Calculated properties

[PBEsol (partly with r2SCAN force constants) + T-matrix] 4H-SiC, Pd_Si center, 4H, Si(h) site, charge state -1, 3 unpaired electrons (remark: not checked against measurements; the defect's scattering is probably a little low; a weak resonance can come from the cell's size; leaves out scattering by the defect's spin or reorientation; from a small supercell, whose images affect the defect strongly): phonon frequency at the scattering resonance = 3.7 THz